Simulation summary

Task: estimate the r²SCAN result for Ag1 Ga1 Mn2 Te4 (space group #121).
Answer: lowest q = 0 optical phonon frequency ν_opt (minus sign if imaginary) 37.68 cm⁻¹

Task: estimate the vdW-DF-C09 result for Cs2 F6 Na1 Zn1 (space group #225).
Answer: lowest q = 0 optical phonon frequency ν_opt (minus sign if imaginary) 79.91 cm⁻¹

Task: estimate the r²SCAN result for Ga2AlN2As (space group P3m1).
Answer: lowest q = 0 optical phonon frequency ν_opt (minus sign if imaginary) 78.07 cm⁻¹

Q: What does SevenNet-l3i5+D3(BJ) (machine-learned potential) give for Ga4SnSb2Se (space group I-42m)?
A: The lowest q = 0 optical phonon frequency ν_opt (minus sign if imaginary) is 50.22 cm⁻¹.